First-principles data

Formula	Method	B-H distance in the transition state (breaking bond) [Å]	Magnitude of the transition state's imaginary frequency (rigid slab) [cm-1]	Net Bader charge on the adsorbate in the transition state [e]	Zero-point correction to the forward barrier [eV]
loss of one H atom from adsorbed BHN(CH3)2 to the Mo(110) surface, leaving BN(CH3)2* and H*	rev-vdW-DF2	1.81	707	-0.72	-0.09
loss of one H atom from adsorbed BH2Cl to the Ni(111) surface, leaving BHCl* and H*	rev-vdW-DF2	1.64	536	-0.23	-0.11
dissociation of BH2N(C(CH3)(NCH3))(CH3)* into BHN(C(CH3)(NCH3))(CH3)* and H* on Ru(0001)	rev-vdW-DF2	2.02	378	-0.52	-0.09